Computed values

* Pd3In3Sn2 [#160], at 6 GPa: PBE average volume per atom 21 Å3/atom
* eta-Cu2In [#194]: PBE average volume per atom 15 Å3/atom